{"compound": "AsB2N", "space_group": "Cm", "method": "SevenNet-0 (machine-learned potential)", "remark": "doubtful: it relaxed to a cell whose proportions differ from the given one's by over 8%", "E_f [eV/atom]": -0.15}